Simulation summary

At the r2SCAN meta-GGA level, N on Si's site with added H near the interface of nitrided SiO2 on 4H-SiC(11-20) (d = 2.3 Å into 4H-SiC from interface 1) (remark: one site in one model; shallow levels aren't counted; the passivant doesn't stay bonded at the defect; includes a wider rearrangement of the stack; its depth differs with its charge) shows a stable charge with the Fermi level at the VBM of 4H-SiC of 2 e and a stable charge with the Fermi level at the CBM of 4H-SiC of 0.00 e.